formula; system; theory; remark; lowest segregation energy, referenced to a substitutional site in bulk NiAl (negative values favour segregation) [eV]
Ti substituting for Al at the coincidence interface of NiAl(110) with N-terminated wurtzite AlN(000-1); one solute atom per 0.93 nm², matched at 8:11 surface cells, rotated by 12.4°, AlN strained by 3.7% and -2.7%; r²SCAN; "not checked against measurements; an idealized interface, with no sites tried inside the AlN"; -0.84